r2SCAN+SOC gives C<sub>4</sub>NbSi<sub>2</sub>W [P3m1] a D(E) averaged from about 0.2 eV below to about 0.2 eV above E<sub>F</sub> of 0.332 states/eV per atom.
GGA-PBEsol predicts that the (10-10) surface of CuInLu [P-62m] (18.9 Å thick film) has a workfunction of 3.64 eV.
HSE06 predicts that monoclinic O<sub>4</sub>SiSr<sub>2</sub> has an E<sub>form</sub> of -3.12 eV per atom. Experiment gives O4SiSr2 (P21/c) a formation enthalpy of -2329 kJ/mol (monoclinic).
HSE06 gives the (110) surface of La6Co2N [C2/m] (14.9 Å film) a calculated band gap of 0.00 eV.
HSE06 predicts that Ag<sub>2</sub>Nb<sub>2</sub>SSe<sub>5</sub> [Amm2] (remark: doubtful: it includes the strain energy of another functional's geometry) has an E<sub>form</sub> of -0.68 eV per atom.
GGA-PBEsol predicts that Al substituting for Sn in Pd7Sn [Fm-3m] (1 in 4) has a ΔE<sub>sub</sub> of -0.39 eV.
WC predicts that the (100) surface of Cl<sub>2</sub>Li [P-1] (17.5 Å thick film) has a VBM depth below vacuum of 6.95 eV.
OFR2 predicts that In7N3P3As [Cm] (remark: doubtful: it includes the strain energy of another functional's geometry) has an E<sub>form</sub> of -0.14 eV per atom.
PET-OMat-S (machine-learned potential) predicts that CuTa<sub>2</sub>W [P4/mmm] has a bulk elastic modulus of 200 GPa.
HSE06 predicts that Fe<sub>2</sub>NiPt<sub>3</sub> [P4/mmm] has a D(E) averaged from about 0.2 eV below to about 0.2 eV above E<sub>F</sub> of 0.424 states/eV per atom, a spin polarization P close to the Fermi level of -49.32 % and a maximum local spin moment of 3.504 Bohr magnetons.
PBEsol+U gives an O<sub>i</sub><sup>0</sup> center in BaCrO<sub>6</sub>Se [C2] (27-atom supercell) a total spin magnetic moment of the cell of 6 Bohr magnetons and a maximum local spin moment of 2.124 Bohr magnetons.
r²SCAN gives a neutral O vacancy (site 3 of 4) in Mg4SnSiO8 [P3m1] (42-atom cell, from the pure elements) a ΔE<sub>f</sub> of 6.62 eV.
BEEF-vdW gives the (11-20) surface of Ti2Mo3 [R-3m] (13.2 Å film) a workfunction of 4.71 eV.
OFR2 gives a Sb<sub>Se</sub> center (site 7 of 8) in MoSe<sub>8</sub>Ta<sub>2</sub>W [P1] (site fraction 1/16) (remark: doubtful: the cells may differ in a second way, such as a distortion that only some of them made, so their differences needn't come from the stated change) a D(E) averaged from about 0.4 eV below to about 0.4 eV above E<sub>F</sub> of 0.489 states/eV per atom.
GGA-PBEsol gives the (100) surface of Cd<sub>3</sub>Mg<sub>2</sub>Te<sub>5</sub> [C2] (20.4 Å thick film) an E<sub>vac</sub> − E<sub>CBM</sub> of 4.25 eV.
PET-MAD-S 1.6+D3(BJ) (machine-learned potential) predicts that ClCsF [I4/mmm] has an E<sub>form</sub> of -2.07 eV per atom.
r2SCAN+SOC gives the (100) surface of BaGa3Al [I4mm] (9.1 Å film) a workfunction of 3.52 eV.
SevenNet-0 (machine-learned potential) predicts that F<sub>6</sub>TaTl [R-3m] has a softest optical mode frequency at q = 0 (negative if unstable) of 11.08 cm-1.
r²SCAN gives a neutral V-on-Sb antisite in Hf6VSb2 [P31m] (27-atom cell, from the pure elements) a ΔE<sub>f</sub> of 2.97 eV.
r²SCAN predicts that Ti2TaNi [P4/mmm] has a length of lattice vector a of 2.926 angstrom, a c-axis length of 7.253 angstrom, a crystal density of 8.970 g cm⁻³, a mean NN distance of 2.679 angstrom and a mean separation ⟨d⟩ between nickel and its 8 closest neighbors of 2.602 angstrom.
SevenNet-0 (machine-learned potential) predicts that the (110) surface of PdAg4Sn [C2/m] (7.6 Å film) has a surface energy of 0.78 J/m^2.
r²SCAN predicts that an As<sub>Se</sub> center in Na<sub>2</sub>RbSe<sub>4</sub>Ta [I-42m] (site fraction 1/16) (remark: doubtful: it includes the strain energy of another functional's geometry) has a ΔE<sub>sub</sub> of 2.60 eV.
HSE06 predicts that the (0001) surface of Co<sub>3</sub>Ga<sub>4</sub> [R-3m] (6.4 Å thick film) has a D(E) averaged from about 0.2 eV below to about 0.2 eV above E<sub>F</sub> of 0.420 states/eV per atom.
GGA-PBEsol gives the (10-10) surface of Rb2LiCrBr6 [P-3m1] (6.3 Å film) a maximum local spin moment of 2.860 Bohr magnetons.